1. Ni2GaAl (P4/mmm), -2% biaxial strain in the (110) plane: LDA average DOS within approximately ±0.2 eV of the Fermi level 0.400 states/eV per atom, mean Fermi velocity ⟨vF⟩ 7.074 10⁵ m/s, total energy per atom referenced to zero strain 4.435 meV per atom, mean biaxial stress (tension positive) -2.996 GPa
2. Ni2GeSi (P21/m): MACE-MPA-0 (machine-learned potential) formation energy -0.4 eV per atom
3. hexagonal indium bismuth sulfide (InBiS2) (P-6m2, #187): PBEsol average DOS within approximately ±0.2 eV of the Fermi level 0.221 states/eV per atom, mean Fermi velocity ⟨vF⟩ 4.064 10⁵ m/s
4. orthorhombic hafnium titanium copper germanide (HfTiCu2Ge2) (Cmcm, #63): r2SCAN (remark: doubtful: it includes the strain energy of another functional's geometry) formation energy -0.5 eV per atom
5. trigonal intermetallic NbMo2 (P-3m1, #164), +2.4% (0001) biaxial strain: PBEsol (remark: doubtful) mean Fermi velocity ⟨vF⟩ 7.402 10⁵ m/s, total energy per atom referenced to zero strain 18.57 meV per atom
6. orthorhombic intermetallic ZrAg5Sn2 (Pmm2, #25): PET-OMAD-S (machine-learned potential) (remark: doubtful: it relaxed to a cell whose proportions differ from the given one's by over 8%) atomic volume 19 Å3/atom
7. WTiAl10 (P312), -1% uniaxial strain along [0001]: PET-OMAD-S (machine-learned potential) total energy per atom referenced to zero strain 0.988 meV per atom, uniaxial normal stress (compression negative) -2.056 GPa
8. Fe3TlTe3 (P63/m): HSE06 total magnetic moment per atom 1.1 Bohr magnetons per atom
9. CuSbPCl (P3m1): PBE+D3(BJ) atomic volume 20 Å3/atom
10. tetragonal titanium yttrium aluminum oxide (TiYAl2O6) (P4/mmm, #123): PBE total magnetic moment per atom 0.1 Bohr magnetons per atom
11. orthorhombic TiTaGeSi3 (C222, #21), (010) biaxial strain, ε∥ = -4.5%, ε⊥ = 0: LDA+SOC average DOS within approximately ±0.4 eV of the Fermi level 0.278 states/eV per atom
12. tetragonal MoSiC2 (P-4m2, #115): PET-OMat-S (machine-learned potential) incompressibility 208 GPa
13. SnSi2Ge3 (I-4m2), +2% biaxial strain in the (001) plane: LDA total energy per atom referenced to zero strain 7.407 meV per atom, mean biaxial stress (tension positive) 2.548 GPa
14. trigonal lithium molybdenum selenide (LiMo3Se6) (P-3m1, #164): GFN1-xTB (tight binding) (remark: doubtful: it relaxed to a cell whose proportions differ from the given one's by over 8%) incompressibility 52 GPa
15. hexagonal indium(II) selenide (P6_3/mmc, #194): PET-MAD-S 1.6 (machine-learned potential) (remark: doubtful: it includes the strain energy of another functional's geometry) formation energy -0.5 eV per atom [experiment: InSe (phase not stated): formation enthalpy = -28.2 kcal/mol (298 K, combustion calorimetry)]
16. L12 Pt3Fe (Pm-3m, #221): PBEsol (remark: not the ground state) total magnetic moment per atom 1.1 Bohr magnetons per atom [experiment: Pt3Fe (disordered, Fm-3m): saturation moment per atom = 1 μB (disordered by plastic deformation, 24.9 at.% Fe)]